Simulation summary

| compound | space group | theory | energy of formation [eV/atom] |
|---|---|---|---|
| hexagonal HfNbN<sub>2</sub> | P-6m2 | PET-OMAD-S (machine-learned potential) | -1.6 |
| tetragonal AgZn<sub>2</sub>OH<sub>3</sub> | P4/mmm | MACE-MPA-0 (machine-learned potential) | 0.0 |